First-principles data

hexagonal FI2La (P63/mmc); BLYP+D3(BJ); mean atomic volume 30.4 Å³ per atom
cubic CaH3Rb (Pm-3m), Y_Ca defect, x_Y = 12.5%; mBJ; calculated largest gap near E_F 4.652 eV; calculated energy gap between occupied and unoccupied states 0.000 eV
Y6FeTe2 (P-62m); DFT (r2SCAN); electronic density of states near the Fermi level (within about 0.4 eV) 0.829 states/eV per atom; spin polarisation near the Fermi level 5.46 %; maximum local spin moment 2.617 μ_B
rhombohedral Hf3LaO14Y3Zr (R-3m); SevenNet-0 (machine-learned potential); formation energy -3.56 eV per atom
orthorhombic ordered CaPdAs0.75P0.25 (Fmm2); PET-OMat-S (machine-learned potential); formation energy -0.96 eV per atom
orthorhombic Ag3Hf2Pt2Sc (Amm2); r²SCAN-L; formation energy -0.58 eV per atom
rhombohedral In3Te4 (R-3m), Bi_In defect (site 1 of 2), sublattice concentration 1/12; TM; electronic density of states near the Fermi level (within about 0.4 eV) 0.282 states/eV per atom
L12 Rh3Sc; DFT (LDA); calculated energy band gap 0.00 eV
rhombohedral B2Cr (11-20) (R-3m), 4.3 Å thick film; DFT (r2SCAN) (remark: doubtful: it includes the strain energy of another functional's geometry); surface energy per unit area 3.43 J m-2
rhombohedral C2Hf3N3Ti2 (R-3m), neutral V_N defect (next to 6 Hf), 40-atom supercell; r²SCAN+SOC; electronic density of states near the Fermi level (within about 0.4 eV) 0.294 states/eV per atom
InBNP (Cm), (010) surface, 6.0 Å film; DFT (PBEsol); VBM depth below vacuum 4.92 eV
Hf4Zr3C3N4 (Cm), B substituting for C (site 2 of 3), 1 in 9; hybrid DFT (HSE06); electronic density of states near the Fermi level (within about 0.4 eV) 0.196 states/eV per atom
orthorhombic In2MoO8Te (0 1 0) (Cmmm), 10.4 Å thick film; hybrid DFT (HSE06); electron affinity (EA) 5.36 eV
trigonal LiRhSe2 (P-3m1); DFT (PBEsol) (remark: without LO-TO splitting); top zone-centre optical mode 311 1/cm
tetragonal ordered GaAs0.4Sb0.6 (1 0 0) (I-4m2), 8.4 Å thick film; hybrid DFT (HSE06); ⟨d_NN⟩ 2.544 Å; extent of the slab's atomic coordinates along the surface normal 7.274 Å; smallest interatomic separation 2.431 Å
Pd2Cu2Sn (C2/m), (010) surface, 8.0 Å film; r²SCAN+SOC (remark: doubtful: it includes the strain energy of another functional's geometry); surface energy per unit area 1.33 J m-2
Zn4SSeTe2 (Amm2); SevenNet-l3i5 (machine-learned potential); formation energy -0.58 eV per atom
monoclinic Ca3Cu3Zn8 (C2/m), Mg_Zn defect (5-fold site), sublattice concentration 1/16; hybrid DFT (HSE06); substitution energy E_sub 0.29 eV
cubic InOSr3 (Pm-3m), Cd_In defect, sublattice concentration 1/8; hybrid DFT (HSE06) (remark: doubtful); substitution energy E_sub 0.80 eV
cubic Al2Ni (Fm-3m); DFT (PBEsol); mean atomic volume 14.9 Å³ per atom
Hf2MoPt (Fm-3m), Zr substituting for Hf, 12.5% Zr; DFT (PBEsol); electronic density of states near the Fermi level (within about 0.4 eV) 0.426 states/eV per atom
tetragonal B3N2P (1 0 0) (I-4m2), 5.5 Å thick film; DFT (PBEsol); surface energy per unit area 1.49 J m-2
tetragonal Al2CuPtRu2 (1 1 0) (P4/mmm), 8.5 Å thick film; PET-MAD-S 1.6 (machine-learned potential); surface energy per unit area 1.98 J m-2
hexagonal MnNi6Zn (P-6m2), neutral H_i defect, 24-atom cell, μ_i = μ_i(pure element); DFT (PBEsol); E_form -0.27 eV
Ge3Si2 (I41/amd), neutral Ge vacancy (next to 2 Ge and 2 Si), 30-atom cell; hybrid DFT (HSE06) (remark: doubtful: a label or description may not fit the structure that was computed); calculated largest gap near E_F 0.204 eV; calculated energy gap between occupied and unoccupied states 0.000 eV [expt.: Si0.4Ge0.6 (alloy, amorphous): optical gap = 1.53 eV (film, hydrogenated (about 10 at.% H), E04 gap (absorption 10^4 cm-1), photothermal deflection spectroscopy)]
tetragonal Al5CoIr4 (1 0 1) (P4/mmm), 11.6 Å thick film; BEEF-vdW (remark: doubtful: the cells may be in different spin or electronic states, so their differences needn't come from the stated change); spin polarisation near the Fermi level 7.21 %; maximum local spin moment 0.215 μ_B
tetragonal Ni4Sc5Zn (P4/mmm); SevenNet-0 (machine-learned potential) (remark: without LO-TO splitting); top zone-centre optical mode 212 1/cm
Al2PAs (R3m), neutral Al-on-P antisite (site 2 of 4), 48-atom cell; hybrid DFT (HSE06) (remark: doubtful: the moment doesn't fit the electron count, so bands are partly filled on this k-mesh); calculated largest gap near E_F 0.569 eV; calculated energy gap between occupied and unoccupied states 0.000 eV; M_tot per cell 1 μ_B; maximum local spin moment 0.086 μ_B
CuPt-ordered InP0.5As0.5 (11-20), 4.2 Å thick film; DFT (r2SCAN); calculated minimum direct energy gap 2.058 eV
CSiTi2 MAX phase, neutral C_i defect, 32-atom cell, μ_i = μ_i(pure element); DFT (PBEsol); E_form 0.94 eV
LaVOSe2 (C2/m), (010) surface, 7.8 Å film; hybrid DFT (HSE06); maximum local spin moment 2.306 μ_B
cubic CaH6MgRu (F-43m), Be_Mg defect, sublattice concentration 1/8; DFT (r2SCAN); lattice parameter along the a axis 6.939 Å; average distance from the dopant site to its 12 nearest neighbors 2.375 Å; relative change in volume per atom 1.430 %